Computed values

Crystal  Case  Theory  Remark  Energy relative to the polar orthorhombic Pca2_1 film [meV per formula unit]
tetragonal (P42/nmc) HfO2 with Al on 6.25% of the cation sites and compensating vacancies on 1.56% of the O sites  clamped to the polar phase's (001) plane at 0% biaxial strain, in its own lowest orientation, one quasi-random Hf30Al2O63 cell  DFT-LDA  the same calculation in r2SCAN+rVV10 missed its lab check; the tetragonal cell is distorted, and is tetragonal only on average  23.9
aluminum-doped Hf0.5Zr0.5O2 in the polar Pca2_1 phase, Al on 6.25% of cation sites with compensating V_O on 1.56% of O sites  clamped to the polar phase's (001) plane at -3% biaxial strain, in its own lowest orientation, one quasi-random Hf15Zr15Al2O63 cell  DFT-LDA  not checked against measurements  -58.1